DFT results

| crystal | symmetry | functional | remark | result |
|---|---|---|---|---|
| rhombohedral Zr3NbSe8 | No. 166 | r2SCAN+rVV10 | - | field gradient Vzz (Zr) -3.41 ×10²¹ V/m²; field gradient's asymmetry (Zr) 0.58; quadrupole coupling size (Zr) 14.5 MHz; highest NQR line (Zr) 4.12 MHz; field gradient Vzz (Nb) -4.22 ×10²¹ V/m²; field gradient's asymmetry (Nb) 0.00 |
| tetragonal Ba4SrZn | No. 123 | DFT (r2SCAN) | - | states at the Fermi level 0.62 per eV per atom |
| monoclinic Cu10Zn | No. 12 | DFT (r2SCAN) | - | plasma frequency 8.57 eV; rms Fermi velocity 10.7 ×10⁵ m/s; resistivity times mean free path 7.38 ×10⁻¹⁶ Ω m²; lowest plasma frequency 8.42 eV; highest plasma frequency 8.68 eV; resistivity times mean free path along best axis 7.21 ×10⁻¹⁶ Ω m² |
| tetragonal CaPd2Zn2 | No. 139 | DFT (r2SCAN) | - | volume 18.3 Å³/atom |
| monoclinic Cu2HgSiTe2Se2 | No. 5 | DFT (r2SCAN) | - | r2SCAN gap without the coupling 0.25 eV |
| tetragonal La2MgNi3Sn4 | No. 115 | DFT (r2SCAN) | metallic, and in good metals electrons carry most of the heat | bulk over shear modulus 2.17; longitudinal sound speed 4.37 km/s; transverse sound speed 2.33 km/s; mean sound speed 2.61 km/s; Debye temperature 279 K; minimum lattice thermal conductivity 0.65 W/(m K) |
| monoclinic La4PNTe2 | No. 10 | r2SCAN+rVV10 | - | elastic constant (C46) 15.9 GPa |
| USe2Br2 | C2/m | r2SCAN+rVV10 | - | mean electron mass 12.00 m_e |
| tetragonal La2Ag3AuGa4 | No. 115 | DFT (r2SCAN) | - | field gradient Vzz (La) 3.92 ×10²¹ V/m²; field gradient's asymmetry (La) 0.06; quadrupole coupling size (La) 19.5 MHz; highest NQR line (La) 4.18 MHz |
| monoclinic Na2LiSc3Se6 | No. 12 | hybrid DFT (HSE06) | - | calculated band gap 2.16 eV |
| Sr3Zn2Ga2 | C2/m | DFT (r2SCAN) | - | mean Bader basin volume (Sr) 22.9 Å³; mean Bader basin volume (Zn) 36.4 Å³; mean Bader basin volume (Ga) 30.7 Å³ |
| rhombohedral BaAg2Sn | No. 166 | DFT (r2SCAN) | - | mean Bader charge (Ba) 1.29 e; mean Bader charge (Ag) -0.45 e; mean Bader charge (Sn) -0.40 e |
| rhombohedral Zr3NbFe8 | No. 160 | DFT (r2SCAN) | - | plasma frequency 3.28 eV; rms Fermi velocity 2.99 ×10⁵ m/s; resistivity times mean free path 14.5 ×10⁻¹⁶ Ω m²; lowest plasma frequency 3.05 eV; highest plasma frequency 3.39 eV; resistivity times mean free path along best axis 13.5 ×10⁻¹⁶ Ω m² |
| monoclinic K2CuPt2O6 | No. 12 | r2SCAN shifted to the HSE06 gap | - | refractive index at long wavelengths 2.07; electronic permittivity 4.30; refractive index at 589 nm 2.13; birefringence at long wavelengths 0.294; birefringence at 589 nm 0.334; Abbe number 26 |
| Y3Ag3Ga8 | Immm | DFT (r2SCAN) | - | volume 18.8 Å³/atom |
| rhombohedral SrIr3Si7 | No. 167 | DFT (r2SCAN) | - | interband ε2 (0.5 eV) 20; interband ε2 (0.75 eV) 19; interband ε2 (1 eV) 17; interband ε2 (1.25 eV) 9.7; interband ε2 (1.5 eV) 7.9; interband ε2 (2 eV) 14 |